tetragonal ZnGaAl6 (P4/mmm, no. 123) by DFT-r2SCAN → wavelength of the dip in reflectivity 740 nm, reflectivity at the dip 76 %
La5Sc (Cmmm) by DFT-r2SCAN → mean atoms-in-molecules (AIM) basin volume for La 36.3 Å3, mean atoms-in-molecules (AIM) basin volume for Sc 32.0 Å3
tetragonal BaAl4Sb2O12 (I4/m, no. 87) by DFT-r2SCAN → density of states effective mass for electrons 0.46 mₑ, conduction band effective density of states Nc at 300 K 7.9e+18 cm^-3, energy separation to the next conduction band 0.92 eV, mh* 2.4 mₑ, hole DOS effective mass 2.3 mₑ, hole effective density of states (Nv) at 300 K 8.8e+19 cm^-3
orthorhombic Sc4ON (Imma, no. 74) by DFT-r2SCAN → E_f -1.76 eV atom⁻¹
Pd2As (P-62m) by DFT-r2SCAN → spectral extent of optical hyperbolicity 0.00 eV, average imaginary part of the interband relative permittivity (800–2500 nm) 33
orthorhombic Ca2Ag5Al5 (Pmmm, no. 47) by DFT-r2SCAN → elastic modulus c44 42.7 GPa, elastic modulus c55 47.2 GPa, elastic modulus c66 47.9 GPa
rhombohedral Ba2Au6InSi (R-3m, no. 166) by DFT-r2SCAN → elastic modulus c11 108 GPa, elastic modulus c12 55.6 GPa, elastic modulus c13 56.5 GPa, elastic modulus c33 87.1 GPa, elastic modulus c44 20.9 GPa, elastic modulus c14 -9.2 GPa
CaPdAsO6 (P312) by DFT-r2SCAN → As NQCC (absolute value) 16.9 MHz, highest nuclear quadrupole resonance frequency of arsenic 8.43 MHz, electric field gradient (EFG) Vzz at oxygen nuclei -9.78 ×10²¹ V/m², electric field gradient asymmetry η at the oxygen nucleus 0.85, O NQCC (absolute value) 6.06 MHz, highest nuclear quadrupole resonance frequency of oxygen 1.64 MHz
Y5Sc4Rh4 (I4/m) by DFT-r2SCAN → real part of the dielectric function at 633 nm -0.12, ε2 at 633 nm 16
La2SeF4 (P42/mnm) by DFT-r2SCAN → occupation n_2p per F atom 5.5, centre of gravity of the occupied F 2p states with respect to the top of the valence band -4.00 eV
monoclinic Sr2PtAu (P21/m, no. 11) by DFT-r2SCAN → real part of the dielectric function at 633 nm 4.1, ε2 at 633 nm 13
tetragonal Sr2Pd4InSb3 (P-4m2, no. 115) by DFT-r2SCAN → computed electronic band gap 0.00 eV
orthorhombic TiGaAl4 (Cmc21, no. 36) by DFT-r2SCAN → Bader partial charge averaged over Ti sites 0.96 e, Bader partial charge averaged over Ga sites -1.11 e, Bader partial charge averaged over Al sites 0.04 e
monoclinic Na3Mg2OsO6 (C2/m, no. 12) by DFT-HSE06 → computed electronic band gap 2.85 eV
tetragonal Mg2In5 (P4/mbm, no. 127) by DFT-r2SCAN → Bader partial charge averaged over Mg sites 1.49 e, Bader partial charge averaged over In sites -0.60 e
trigonal Cs3AcSb2O6 (P-3m1, no. 164) by r²SCAN+rVV10 → energy above hull (E_hull) 0.0 meV per atom, energy of cohesion 4.58 eV atom⁻¹, density ρ 5.66 g/cm3, formation energy with SOC -2.175 eV atom⁻¹
tetragonal TeSe (I4/m, no. 87) by r²SCAN+rVV10 → absorption cross section per unit volume of a small sphere in water from 400 to 700 nm 8.2 μm²/μm³, absorption cross section per unit volume of a small sphere in water from 700 to 1350 nm 5.5 μm²/μm³
Nd5O4(TeO3)2Cl3 (C2/m) by DFT-r2SCAN → energy separation between the two highest valence bands 0.00 eV
Sr2Pd3AuZn4 (P-4m2) by DFT-r2SCAN → Sr 4d PDOS at EF (states/eV/Sr atom) 0.45, Pd 4d PDOS at EF (states/eV/Pd atom) 0.14, Au 5d PDOS at EF (states/eV/Au atom) 0.074, Zn 3d PDOS at EF (states/eV/Zn atom) 0.006
tetragonal V2Ni9Cu (P4/mmm, no. 123) by r²SCAN + SOC → magnetic anisotropy energy density -0.064 MJ/m³, magnetic anisotropy energy (MAE) -0.052 meV per magnetic atom
orthorhombic CaCu2 (Imma, no. 74) by DFT-r2SCAN → absorption cross section per unit volume of a small sphere in water from 400 to 700 nm 25 μm²/μm³, absorption cross section per unit volume of a small sphere in water from 700 to 1350 nm 5.7 μm²/μm³
Rb3LiMn2Br8 (P-3m1) by r²SCAN+U+rVV10 shifted to the HSE06 gap → E_onset (direct absorption, α = 1/μm) 4.93 eV, computed absorption onset relative to the band gap 0.19 eV, E_onset (direct absorption, α = 10/μm) 5.44 eV, direct optical absorption coefficient α at λ = 589 nm 0.00 per μm, maximum theoretical PV efficiency for a 0.5-micrometer-thick absorber (direct absorption only) 0.0 %
hexagonal ZrRh6Si4 (P-6m2, no. 187) by DFT-r2SCAN → V/N 14.1 Å³/atom
Na2HgS2 (Pbca) by DFT-r2SCAN → electron m* (∥ c) 0.47 mₑ, electron effective mass along the a axis 0.77 mₑ, electron effective mass me* along the b direction 1.3 mₑ
ScPtGa4 (Cmcm) by DFT-r2SCAN → imaginary part of the dielectric constant due to interband transitions at 3 eV 19, imaginary part of the dielectric constant due to interband transitions at 5 eV 7.5
tetragonal CsKEu2Sb2 (P4mm, no. 99), 121Sb Mössbauer effect by r²SCAN+rVV10 → mean isomer shift δ with respect to InSb 1.18 mm/s
cubic LaScMg2 (Fm-3m, no. 225) by DFT-r2SCAN → shortest La–Mg bond length 3.28 angstrom, shortest Sc–Mg bond length 3.28 angstrom
Ag2MnSnSe4 (Pmn21) by r²SCAN+rVV10 → Bader partial charge averaged over Ag sites 0.33 e, Bader partial charge averaged over Mn sites 1.13 e, Bader partial charge averaged over Sn sites 1.29 e, Bader partial charge averaged over Se sites -0.77 e
Bi2Cu2ZrO4S2 (I4/mmm) by r²SCAN shifted to the HSE06 gap → n(E ⊥ c) at 589 nm 3.34, index of refraction along c at a wavelength of 589 nm 3.36
tetragonal Hf5Co2Pt (I4/mcm, no. 140) by DFT-r2SCAN → E_f -0.43 eV atom⁻¹
Ba2Ag3ZnSn4 (P-4m2) by DFT-r2SCAN → Ba 5d PDOS at EF (states/eV/Ba atom) 0.42, Ag 4d PDOS at EF (states/eV/Ag atom) 0.083, Zn 3d PDOS at EF (states/eV/Zn atom) 0.011, Sn 5s PDOS at EF (states/eV/Sn atom) 0.049, Sn 5p PDOS at EF (states/eV/Sn atom) 0.59
Ho2CuGe4O12 (P-1) by r²SCAN+U → Bader partial charge averaged over Ho sites 2.27 e, Bader partial charge averaged over Cu sites 1.29 e, Bader partial charge averaged over Ge sites 2.49 e, Bader partial charge averaged over O sites -1.32 e